## monoclinic Rb3K2TeO6 (C2/m)
r2SCAN results
magnetisation μ_0M: 0.052 T
spin polarization P at the Fermi energy: -100 %